Formula  Case  Functional  Remark  Energy of reaction for the conversion [eV]
uncovered (110) surface of SnO2 in the rutile structure  reaction Sn* + 2 Zn(CH3)2(g) → [2 Zn in Sn's place]* + Sn(CH3)4(g) at a top Sn atom (originally bonded to 5 O), 1.29 nm² surface cell  r²SCAN+rVV10  not checked against measurements; sensitive to the slab's thickness  -1.96